NiAl [Pm-3m, cubic], Sn randomly substituted for Al, 25.0 per 100 lattice sites, or 50% of the Al sites by r2SCAN on PBEsol geometries (remark: the lattice partly rebuilt itself on relaxing; a cell changed shape, which a film might not allow) => approx. Ni share of PDOS(E_F) 77 %, approx. Al share of PDOS(E_F) 4 %, approx. Sn share of PDOS(E_F) 19 %
gaseous AlCl2(hmds)⁻, doublet, anion of: (bis(trimethylsilyl)amido)dichloroaluminium by ωB97X-D3(BJ) => distance between the central Al atom and a coordinating Cl atom 2.213 angstrom, r(Al-N) 1.859 angstrom, chlorine–aluminum–chlorine angle 107 °, Cl-Al-N bond angle (min.) 108 °, widest angle at aluminum between Al–Cl and Al–N bonds 109 °
solid C12H24B2O4 (SMILES CC1(C)OB(B2OC(C)(C)C(C)(C)O2)OC1(C)C), molecular crystal, space group P21/c, 2 formula units per primitive cell, an ordered model of a disordered crystal by rev-vdW-DF2 => density 1.156 g/cm³, unit-cell length along the unique axis 7.444 angstrom, wavenumber of the lowest-lying optical phonon at the Brillouin zone center 33 1/cm
a single Rh adatom at an A step (with a square microfacet), with Sn in every second site of its edge, of Rh(111) by DFT-PBEsol (remark: the same calculation in r2SCAN+rVV10 missed its lab check on barriers; the added element's arrangement is assumed) => saddle-point energy for step descent by exchange relative to the terrace-diffusion saddle point 0.024 eV